ωB97M-V//ωB97X-D3(BJ) gives the gas-phase dissociation HfCl2(NEt2) → HfCl2 + NEt2 (remark: not checked against measurements) a bond dissociation energy at 0 K of 3.92 eV.
HSE06 gives a regular Si-N bond near the interface of Si3N4 on the polar faces of GaN (1.1 Å into the amorphous Si3N4 from interface 2, the N face, (000-1), of GaN against Si3N4, total charge 0, reaction: Si-N + H2 → Si-H + H-N) (remark: one path at one site in one model; the bonds that change differ from those named; not checked against measurements) an initial-state energy relative to the isolated neutral site and gas-phase H2 of 0.21 eV, a ΔETS vs. neutral site + H2(g) of 2.55 eV and a ΔEFS vs. neutral site + H2(g) of 0.20 eV.
harmonic transition-state theory on r2SCAN+rVV10//rev-vdW-DF2 predicts that the surface step NH2* + O* → NH* + OH* on the (0001) face of cobalt (remark: the same calculation in rev-vdW-DF2 missed its lab check on barriers) has a log10 k_fwd (s⁻¹ per site, unit coverages) at 200 °C of 7.0, a log10 k_fwd (s⁻¹ per site, unit coverages) at 300 °C of 8.0, a log10 k_fwd (s⁻¹ per site, unit coverages) at 400 °C of 8.8 and a lg(k_rev/s⁻¹) at 300 °C, site-normalised, unit coverages of 6.2.
r2SCAN gives C54 TiSi2(001) under a thin melt-quenched SiO2 layer deposited with about 4 extra O atoms per nm² (layer of 42 atoms per nm², mean of 2 samples, 157 Å² surface cell, with a the shortest axis and c the longest) (remark: not checked against measurements; a learned potential made the layer; the bare face reconstructs in this cell) a k∥-conserving fraction of electron reflection of 0.27 and a fraction of electrons reflected into a different band of 0.55.